DFT results

amorphous InGaZnO4 (cooled at 270 K/ps), Zn atom (bonded to 4 O; 3.00 Å from the defect) at an O vacancy holding two H (charge 0; as two H on metals; the missing O was bonded to 2 In and 1 Ga; nearest metals Ga at 1.8 Å, In at 2.3 Å, Zn at 2.8 Å, In at 2.9 Å and Zn at 3.5 Å) | r²SCAN (remark: not checked against measurements; a learned potential made the glass; includes a lasting rearrangement of the glass; with the core hole its sign may differ) | Zn 1s binding energy shift without final-state effects, relative to the Zn average in the defect-free film: 0.18 eV | initial-state Zn 1s core-level binding energy shift relative to the same atom in the defect-free structure: -0.16 eV